formula; space group; functional; result
Co2MoSi; #123; r2SCAN meta-GGA; "real part of the dielectric constant at a wavelength of 633 nm 14; ε″(633 nm) 24"
LaAg4Al2; #139; r2SCAN meta-GGA; product of resistivity and electron mean free path along the least favourable axis 16.3 ×10⁻¹⁶ Ω m²